Simulation summary

Compound & Theory & Shortest bond from adsorbate Ti to surface Si [Å] & Shortest bond from adsorbate H to surface Ti [Å] & Shortest bond from adsorbate C to surface Ti [Å] & Longest Ti-C bond length within the adsorbate [Å] & Longest C-C bond length within the adsorbate [Å] & C-H bond length within the adsorbate [Å] \\
\hline
Ti(C$_{6}$H$_{6}$)$_{2}$ adsorbed on the Si/Ti-terminated Ti$_{5}$Si$_{3}$(0001) surface & rev-vdW-DF2 & 2.78 & 2.00 & 2.18 & 2.46 & 1.52 & 1.15 \\